Task: estimate the r²SCAN+rVV10 result for tetragonal Sr₂MgWO₆.
Answer: magnetic moment 0.00 μB per atom

Task: estimate the DFT (r2SCAN) result for ZrCo4Sn [F-43m].
Answer: magnetic moment 1.01 μB per atom

Q: What does r²SCAN+rVV10 give for MgCd2Te3 [P42/mnm]?
A: The magnetic moment is 0.00 μB per atom.

Task: estimate the r²SCAN+U result for Ni₃MnO₆ [R3, No. 146].
Answer: magnetic moment 0.10 μB per atom